We ran DFT (PBEsol) on a (1 0 0)-oriented surface of Al4CuRu (space group I422) (11.9 Å film) and found that its surface energy σ is 1.8 J/m^2.
When a (1 1 0)-oriented surface of Al2CuRh (space group P4/mmm) (8.4 Å film) is calculated with RPBE (remark: doubtful: it includes the strain energy of another functional's geometry), the surface energy σ is 1.3 J/m^2.
When a (1 0 0)-oriented surface of Ga2InPAs2 (space group Imm2) (6.1 Å film) is calculated with DFT (PBEsol), the surface energy σ is 0.7 J/m^2.
When the (100) surface of orthorhombic NiGe (space group Pnma) (10.7 Å film) is calculated with DFT (PBEsol), the surface energy σ is 2.0 J/m^2.
We ran DFT-LDA on a (0 0 1)-oriented surface of Zr2N (space group P4_2/mnm) (4.9 Å film) (remark: doubtful: it includes the strain energy of another functional's geometry) and found that its surface energy σ is 2.6 J/m^2.
When a (1 1 0)-oriented surface of PdCo2Mn (space group P4mm) (3.9 Å film) is calculated with DFT (PBE), the surface energy σ is 1.9 J/m^2.
When a (1 0 0)-oriented surface of HgAg2SiTe4 (space group I-42m) (15.7 Å film) is calculated with PET-MAD-S 1.6 (machine-learned potential), the surface energy σ is 0.4 J/m^2.
When a (1 1 0)-oriented surface of Ti2ZrN2O (space group I4mm) (4.4 Å film) is calculated with revPBE (remark: doubtful: it includes the strain energy of another functional's geometry), the surface energy σ is 0.9 J/m^2.
We ran EAM (force field) on the (111) surface of L12 Fe3Ni (space group Pm-3m) (8.1 Å film) and found that its surface energy σ is 1.4 J/m^2.
When a (1 0 0)-oriented surface of YTeF (space group P4/nmm) (10.1 Å film) is calculated with PET-MAD-S 1.6 (machine-learned potential), the surface energy σ is 0.7 J/m^2.
When a (0 0 1)-oriented surface of fcc Ag (8.3 Å film) is calculated with EAM (force field), the surface energy σ is 0.7 J/m^2. Measurements on Ag (Fm-3m) find a mean surface energy of 1.14 J/m² (crystal-vapor).
We ran DFT (PBE) on a (11-20)-oriented surface of α-AlLiO2 (5.6 Å film) and found that its surface energy σ is 1.9 J/m^2.
When a (0 0 1)-oriented surface of WCoP (space group Pnma) (6.7 Å film) is calculated with DFT (PBEsol), the surface energy σ is 2.9 J/m^2.
When a (1 1 0)-oriented surface of GaAg2Li (space group Fm-3m) (6.6 Å film) is calculated with DFT (PBEsol), the surface energy σ is 1.0 J/m^2.
When the (110) surface of rock-salt TiN (space group Fm-3m) (9.0 Å film) is calculated with DFT (PBEsol) (remark: doubtful: it includes the strain energy of another functional's geometry), the surface energy σ is 2.9 J/m^2.
We ran PET-MAD-S 1.6 (machine-learned potential) on the (010) surface of Al4As3F3 (space group Cm) (4.0 Å film) and found that its surface energy σ is 0.5 J/m^2.
We ran DFT (PBE) on a (1 1 0)-oriented surface of zinc-blende InP (space group F-43m) (12.5 Å film) (remark: doubtful: it includes the strain energy of another functional's geometry) and found that its surface energy σ is 0.6 J/m^2. In experiments on the (110) surface of InP (F-43m), the surface energy is 0.86 J/m² (single crystal, (110) face, indentation bend fracture).
When a (0 1 0)-oriented surface of TiZrC2 (space group Pmmn) (6.8 Å film) is calculated with PET-OMAD-S (machine-learned potential), the surface energy σ is 1.8 J/m^2.
We ran TPSS on a (11-20)-oriented surface of MgCd2S3 (space group P3m1) (4.1 Å film) (remark: doubtful: it includes the strain energy of another functional's geometry) and found that its surface energy σ is 0.4 J/m^2.
When the (10-10) surface of Co2NiSi6 (space group P-3m1) (9.8 Å film) is calculated with DFT-LDA (remark: doubtful: it includes the strain energy of another functional's geometry), the surface energy σ is 2.2 J/m^2.
When a (1 0 0)-oriented surface of CuCo3 (space group I4/mmm) (7.0 Å film) is calculated with MEAM (force field), the surface energy σ is 1.9 J/m^2.
We ran PET-OMat-S (machine-learned potential) on a (1 0 0)-oriented surface of PdIrSi2 (space group Pmn2_1) (8.7 Å film) and found that its surface energy σ is 1.7 J/m^2.
When the (11-20) surface of HgZn4S5 (space group R3m) (3.8 Å film) is calculated with DFT (PBEsol), the surface energy σ is 0.3 J/m^2.
We ran rigid-ion Morse (force field) on a (1 0 0)-oriented surface of TiZrSrBaO6 (space group I-4) (11.4 Å film) (remark: doubtful) and found that its surface energy σ is 1.9 J/m^2.
We ran AM05 on a (1 1 1)-oriented surface of alpha-W (15.6 Å film) (remark: doubtful: it includes the strain energy of another functional's geometry) and found that its surface energy σ is 3.9 J/m^2. Experimentally, W (Im-3m) has a mean surface energy of 2.8 J/m² (crystal-vapor).
When a (1 0 0)-oriented surface of CoIrSi2 (space group P2_1) (9.1 Å film) is calculated with DFT (PBE) (remark: doubtful: it includes the strain energy of another functional's geometry), the surface energy σ is 2.1 J/m^2.
When a (1 0 0)-oriented surface of ZrCo2Si2 (space group I4/mmm) (5.6 Å film) is calculated with DFT (PBEsol), the surface energy σ is 2.9 J/m^2.
We ran vdW-DF-C09 on a (1 0 0)-oriented surface of Ni2SrGe2 (space group I4/mmm) (6.2 Å film) (remark: doubtful: it includes the strain energy of another functional's geometry) and found that its surface energy σ is 1.5 J/m^2.
We ran DFT (PBE) on a (0 1 0)-oriented surface of MoHf (space group Cmmm) (9.8 Å film) and found that its surface energy σ is 1.6 J/m^2.
When a (0 0 1)-oriented surface of PtZrSi (space group Pnma) (7.5 Å film) is calculated with rev-vdW-DF2 (remark: doubtful: it includes the strain energy of another functional's geometry), the surface energy σ is 2.5 J/m^2.
When the (001) surface of Ni (space group Fm-3m) (12.1 Å film) is calculated with DFT (PBEsol), the surface energy σ is 2.7 J/m^2. In the lab, Ni (Fm-3m) shows a mean surface energy of 2.28 J/m² (crystal-vapor).
When a (1 1 0)-oriented surface of SnHfS4 (space group Imma) (10.3 Å film) is calculated with DFT (PBEsol), the surface energy σ is 0.4 J/m^2.